{"compound": "uncovered Mo(110) compared with an OH/H₂O (3:1)-terminated GaN(0001) surface, one group per top Ga atom", "system": "initial uptake of MoO2Cl2 with no inhibitor, partial pressure of the precursor: 10 Pa", "method": "transition-state theory on optB88-vdW//r2SCAN+rVV10 (no better than guessing on published processes)", "remark": "r2SCAN+rVV10 missed its lab check on sticking probabilities; first steps on ideal surfaces, not a film's selectivity; the limits are for a further step that takes 1 s or no time; the slab has a lower form; this approach missed its lab check on selectivity; uptake on GaN may be too low; uptake on Mo(110) may be too high", "lower limit of log10 of the uptake rate on Mo(110) over that on GaN (250 °C)": 0.8, "lower limit of log10 of the uptake rate on Mo(110) over that on GaN (400 °C)": 2.1, "lower limit of log10 of the uptake rate on Mo(110) over that on GaN (550 °C)": 2.9, "upper limit of log10 of the uptake rate on Mo(110) over that on GaN (250 °C)": 4.0, "upper limit of log10 of the uptake rate on Mo(110) over that on GaN (400 °C)": 4.6, "upper limit of log10 of the uptake rate on Mo(110) over that on GaN (550 °C)": 5.0}